{"formula": "LaNi2Cu2", "sg": "I4/mmm", "xc": "r²SCAN", "Bader volume averaged over La sites [Å³]": 20.3, "Bader volume averaged over Ni sites [Å³]": 15.0, "Bader volume averaged over Cu sites [Å³]": 14.5}
{"formula": "U2MnK2Se6", "sg": "C2/m", "xc": "r2SCAN+rVV10", "Bader volume averaged over K sites [Å³]": 22.2, "Bader volume averaged over Mn sites [Å³]": 13.3, "Bader volume averaged over U sites [Å³]": 20.7, "Bader volume averaged over Se sites [Å³]": 37.4}
{"formula": "La2Fe2Co15", "sg": "R-3m", "xc": "r²SCAN", "Bader volume averaged over La sites [Å³]": 19.3, "Bader volume averaged over Fe sites [Å³]": 11.3, "Bader volume averaged over Co sites [Å³]": 12.8}
{"formula": "SbH3C2O4F6", "sg": "Cc", "xc": "r2SCAN+rVV10", "Bader volume averaged over Sb sites [Å³]": 8.1, "Bader volume averaged over H sites [Å³]": 1.3, "Bader volume averaged over C sites [Å³]": 4.5, "Bader volume averaged over O sites [Å³]": 15.6, "Bader volume averaged over F sites [Å³]": 14.8}
{"formula": "CuN4O10", "sg": "P21/m", "xc": "r2SCAN+U+rVV10", "Bader volume averaged over Cu sites [Å³]": 9.6, "Bader volume averaged over N sites [Å³]": 6.7, "Bader volume averaged over O sites [Å³]": 13.5}
{"formula": "InZn5Sr12", "sg": "Immm", "xc": "r²SCAN", "Bader volume averaged over Sr sites [Å³]": 30.3, "Bader volume averaged over Zn sites [Å³]": 50.1, "Bader volume averaged over In sites [Å³]": 77.4}
{"formula": "Zn8IrRh2", "sg": "Immm", "xc": "r²SCAN", "Bader volume averaged over Rh sites [Å³]": 17.9, "Bader volume averaged over Ir sites [Å³]": 20.1, "Bader volume averaged over Zn sites [Å³]": 12.3}
{"formula": "Al4Au4Pd3", "sg": "Immm", "xc": "r²SCAN", "Bader volume averaged over Pd sites [Å³]": 19.9, "Bader volume averaged over Au sites [Å³]": 22.1, "Bader volume averaged over Al sites [Å³]": 6.6}
{"formula": "C18H20Cd2N10O12", "sg": "P-1", "xc": "r2SCAN+rVV10", "Bader volume averaged over Cd sites [Å³]": 15.3, "Bader volume averaged over C sites [Å³]": 7.4, "Bader volume averaged over O sites [Å³]": 17.1, "Bader volume averaged over N sites [Å³]": 13.0, "Bader volume averaged over H sites [Å³]": 3.9}
{"formula": "MoLiKCl6", "sg": "Cc", "xc": "r2SCAN+U+rVV10", "Bader volume averaged over K sites [Å³]": 21.6, "Bader volume averaged over Li sites [Å³]": 3.5, "Bader volume averaged over Mo sites [Å³]": 12.4, "Bader volume averaged over Cl sites [Å³]": 32.5}
{"formula": "C13H13FO4S", "sg": "P-1", "xc": "r2SCAN+rVV10", "Bader volume averaged over C sites [Å³]": 9.4, "Bader volume averaged over H sites [Å³]": 6.3, "Bader volume averaged over O sites [Å³]": 16.4, "Bader volume averaged over S sites [Å³]": 15.7, "Bader volume averaged over F sites [Å³]": 16.8}
{"formula": "K3PuNb2O9", "sg": "P-3m1", "xc": "r2SCAN+U", "Bader volume averaged over K sites [Å³]": 16.4, "Bader volume averaged over Pu sites [Å³]": 14.4, "Bader volume averaged over Nb sites [Å³]": 9.0, "Bader volume averaged over O sites [Å³]": 13.7}
{"formula": "La6Ge2Sb3Te", "sg": "C2/m", "xc": "r2SCAN+rVV10", "Bader volume averaged over La sites [Å³]": 24.5, "Bader volume averaged over Ge sites [Å³]": 39.0, "Bader volume averaged over Sb sites [Å³]": 43.9, "Bader volume averaged over Te sites [Å³]": 42.0}
{"formula": "Sc4PdPt2", "sg": "R-3m", "xc": "r²SCAN", "Bader volume averaged over Sc sites [Å³]": 11.5, "Bader volume averaged over Pd sites [Å³]": 22.4, "Bader volume averaged over Pt sites [Å³]": 34.2}
{"formula": "GaLu3Se2", "sg": "Immm", "xc": "r²SCAN", "Bader volume averaged over Lu sites [Å³]": 15.6, "Bader volume averaged over Ga sites [Å³]": 31.3, "Bader volume averaged over Se sites [Å³]": 29.6}
{"formula": "RhLuPo", "sg": "F-43m", "xc": "r²SCAN", "Bader volume averaged over Lu sites [Å³]": 15.8, "Bader volume averaged over Rh sites [Å³]": 23.3, "Bader volume averaged over Po sites [Å³]": 31.3}
{"formula": "ScMgRbTe3", "sg": "P21/m", "xc": "r2SCAN+rVV10", "Bader volume averaged over Rb sites [Å³]": 29.6, "Bader volume averaged over Mg sites [Å³]": 6.9, "Bader volume averaged over Sc sites [Å³]": 12.2, "Bader volume averaged over Te sites [Å³]": 50.9}
{"formula": "AuAgPd2Ba6", "sg": "R3", "xc": "r²SCAN", "Bader volume averaged over Ba sites [Å³]": 39.2, "Bader volume averaged over Pd sites [Å³]": 46.1, "Bader volume averaged over Ag sites [Å³]": 50.8, "Bader volume averaged over Au sites [Å³]": 49.7}
{"formula": "CuPd2Sc4", "sg": "R-3m", "xc": "r²SCAN", "Bader volume averaged over Sc sites [Å³]": 12.5, "Bader volume averaged over Pd sites [Å³]": 33.0, "Bader volume averaged over Cu sites [Å³]": 20.5}
{"formula": "ZnCeBa2S5", "sg": "Cmc21", "xc": "r2SCAN+rVV10", "Bader volume averaged over Ba sites [Å³]": 26.0, "Bader volume averaged over Ce sites [Å³]": 18.4, "Bader volume averaged over Zn sites [Å³]": 13.4, "Bader volume averaged over S sites [Å³]": 30.2}
{"formula": "Cu3ErPb2Sr2O8", "sg": "P4/mmm", "xc": "r2SCAN+U", "Bader volume averaged over Sr sites [Å³]": 16.4, "Bader volume averaged over Pb sites [Å³]": 22.1, "Bader volume averaged over Er sites [Å³]": 12.0, "Bader volume averaged over Cu sites [Å³]": 11.3, "Bader volume averaged over O sites [Å³]": 13.1}
{"formula": "AuPdLaCa", "sg": "Amm2", "xc": "r²SCAN", "Bader volume averaged over Ca sites [Å³]": 14.6, "Bader volume averaged over La sites [Å³]": 23.8, "Bader volume averaged over Pd sites [Å³]": 30.1, "Bader volume averaged over Au sites [Å³]": 33.4}
{"formula": "Ga6CuPd2", "sg": "P-3m1", "xc": "r²SCAN", "Bader volume averaged over Pd sites [Å³]": 20.3, "Bader volume averaged over Cu sites [Å³]": 15.0, "Bader volume averaged over Ga sites [Å³]": 15.9}
{"formula": "InRbIBr", "sg": "P4/mmm", "xc": "r2SCAN+rVV10", "Bader volume averaged over Rb sites [Å³]": 28.4, "Bader volume averaged over In sites [Å³]": 35.5, "Bader volume averaged over I sites [Å³]": 55.4, "Bader volume averaged over Br sites [Å³]": 46.6}
{"formula": "Ni4UP2", "sg": "P42/mnm", "xc": "r²SCAN", "Bader volume averaged over U sites [Å³]": 17.8, "Bader volume averaged over Ni sites [Å³]": 10.9, "Bader volume averaged over P sites [Å³]": 14.3}
{"formula": "Mn2VS6", "sg": "C2/m", "xc": "r2SCAN+rVV10", "Bader volume averaged over Mn sites [Å³]": 8.7, "Bader volume averaged over V sites [Å³]": 8.7, "Bader volume averaged over S sites [Å³]": 22.9}
{"formula": "PbBa3Cl4F4", "sg": "P4mm", "xc": "r²SCAN", "Bader volume averaged over Ba sites [Å³]": 24.0, "Bader volume averaged over Pb sites [Å³]": 22.1, "Bader volume averaged over Cl sites [Å³]": 30.5, "Bader volume averaged over F sites [Å³]": 13.9}
{"formula": "Ba3Br2F4", "sg": "I4/mmm", "xc": "r²SCAN", "Bader volume averaged over Ba sites [Å³]": 24.6, "Bader volume averaged over Br sites [Å³]": 36.7, "Bader volume averaged over F sites [Å³]": 15.7}
{"formula": "Pt12NiO16", "sg": "P-1", "xc": "r2SCAN+U", "Bader volume averaged over Ni sites [Å³]": 8.8, "Bader volume averaged over Pt sites [Å³]": 15.0, "Bader volume averaged over O sites [Å³]": 10.3}
{"formula": "RhPb2", "sg": "I4/mcm", "xc": "r²SCAN", "Bader volume averaged over Rh sites [Å³]": 18.8, "Bader volume averaged over Pb sites [Å³]": 23.8}
{"formula": "MnPd2Ag", "sg": "P4/mmm", "xc": "r²SCAN", "Bader volume averaged over Mn sites [Å³]": 11.0, "Bader volume averaged over Pd sites [Å³]": 17.3, "Bader volume averaged over Ag sites [Å³]": 16.1}
{"formula": "ZrMgP2", "sg": "R-3m", "xc": "r²SCAN", "Bader volume averaged over Mg sites [Å³]": 5.9, "Bader volume averaged over Zr sites [Å³]": 13.3, "Bader volume averaged over P sites [Å³]": 28.5}